First-principles data

With DFT-r2SCAN, we obtain for YNiSi in Pnma an average Bader volume of Y of 14.6 Å3, an average Bader volume of Ni of 16.4 Å3 and an average Bader volume of Si of 19.9 Å3. Calculations on Cu2Y2Zn in P4/mbm, No. 127 with DFT-r2SCAN yield an average Bader volume of Y of 16.4 Å3, an average Bader volume of Cu of 21.4 Å3 and an average Bader volume of Zn of 24.3 Å3. Calculations on F15FeZr3 in R-3c, No. 167 with r²SCAN+U yield an average Bader volume of Fe of 7.4 Å3, an average Bader volume of Zr of 9.2 Å3 and an average Bader volume of F of 12.8 Å3. Calculations on Ca2CuF6 in P4_2/mnm, No. 136 with r²SCAN+U yield an average Bader volume of Ca of 11.8 Å3, an average Bader volume of Cu of 9.1 Å3 and an average Bader volume of F of 15.7 Å3.